- OH-terminated α-cristobalite SiO2(101) bearing 4.9 single Si–OH groups per square nanometer, surface O atom (bonded to Si, and to Mo of the adsorbate; 0.3 Å below the adsorbate-free surface's top heavy atom) beside the adsorbed product of the step O-MoCl4* + iPrOH → O-MoCl3(OiPr)* + HCl (earlier: MoCl5 binds at O-H and loses Cl as HCl), at a coverage of 0.61/nm²: HSE06 ΔSCF on r2SCAN+rVV10 geometries (remark: its lab check passed, but had no case like this; the product may have lower forms) core-level O 1s binding energy (from the vacuum level of the adsorbate-free surface, calibrated to one measured line) 537.28 eV, core-level O 1s binding-energy shift (relative to the substrate's own line) -0.67 eV